Simulation summary

Within r2SCAN+U, Lu2Co(SO4)2(TeO3)2 (P-1) is found to have a rms displacement along one axis at 298 K (Lu) of 0.085 Å, a rms displacement along one axis at 298 K (Co) of 0.088 Å, a rms displacement along one axis at 298 K (Te) of 0.091 Å, a rms displacement along one axis at 298 K (S) of 0.087 Å and a rms displacement along one axis at 298 K (O) of 0.112 Å.
Within r2SCAN+rVV10, the bismuth indium telluride BiIn2Te4 (P4/nnc) is found to have a rms displacement along one axis at 298 K (Bi) of 0.137 Å, a rms displacement along one axis at 298 K (In) of 0.136 Å and a rms displacement along one axis at 298 K (Te) of 0.132 Å.
Within DFT (r2SCAN), PrPS (Pnma) is found to have a rms displacement along one axis at 298 K (Pr) of 0.076 Å, a rms displacement along one axis at 298 K (P) of 0.086 Å and a rms displacement along one axis at 298 K (S) of 0.080 Å.
Sr3BiO3Cl3 (Pnma) was studied in DFT (r2SCAN), where its rms displacement along one axis at 298 K (Sr) equals 0.114 Å, its rms displacement along one axis at 298 K (Bi) equals 0.101 Å, its rms displacement along one axis at 298 K (O) equals 0.112 Å and its rms displacement along one axis at 298 K (Cl) equals 0.141 Å.
Within r2SCAN+U, the lanthanum cobalt chromium oxide La2CoCrO6 (P2_1/c) is found to have a rms displacement along one axis at 298 K (La) of 0.067 Å, a rms displacement along one axis at 298 K (Co) of 0.051 Å, a rms displacement along one axis at 298 K (Cr) of 0.054 Å and a rms displacement along one axis at 298 K (O) of 0.079 Å.
Within r2SCAN+rVV10, CdPo (F-43m) is found to have a rms displacement along one axis at 298 K (Cd) of 0.185 Å and a rms displacement along one axis at 298 K (Po) of 0.156 Å.
Within r2SCAN+rVV10, the nickel platinum sulfide Ni2PtS6 (C2/m) is found to have a rms displacement along one axis at 298 K (Ni) of 0.079 Å, a rms displacement along one axis at 298 K (Pt) of 0.074 Å and a rms displacement along one axis at 298 K (S) of 0.087 Å.
Within DFT (r2SCAN), La2B8O15 (P2/c) is found to have a rms displacement along one axis at 298 K (La) of 0.068 Å, a rms displacement along one axis at 298 K (B) of 0.059 Å and a rms displacement along one axis at 298 K (O) of 0.066 Å.